Ag$_{3}$Hg$_{2}$In$_{3}$Te$_{4}$Se$_{4}$ [P2]; rMS-RPBEl (remark: doubtful: it includes the strain energy of another functional's geometry); formation energy referenced to the P$\bar{4}$ phases of Ag$_{3}$Hg$_{2}$In$_{3}$Te$_{8}$ and Ag$_{3}$Hg$_{2}$In$_{3}$Se$_{8}$ 11.08 meV per atom